DFT results

crystal; symmetry; functional; result
intermetallic TiWPtAl3; Amm2, no. 38; HSEsol; volume 14.7 Å³/atom
Lu4SnN2S; P-6m2, no. 187; HSEsol; calculated band gap 0.00 eV
Pt5InSi; P4/mmm; HSE06; density of states within about 0.2 eV of the Fermi level 0.334 states/eV per atom
intermetallic Sr4PtAu; P4/mmm, no. 123; r2SCAN+rVV10; volume 34.3 Å³/atom